Calculated properties

NaGaTe₂ (space group No. 115) by GGA-PBEsol => minimum optical phonon frequency ω_min at the Γ point (imaginary modes negative) 34.11 cm⁻¹
ordered AlSiAs₀.₇₅P₀.₂₅ (space group No. 8) by SOGGA (remark: doubtful) => electron effective mass m* 0.32 m₀